Within r2SCAN+U, RbMnF4 in C2/m is found to have a calculated least direct gap of 2.05 eV.